- bis(N,N'-diisopropylacetamidinato)nickel adsorbed on bare Cu(111), coverage 0.67 per nm², intact: rev-vdW-DF2 shortest bond from adsorbate Ni to surface Cu 2.41 Å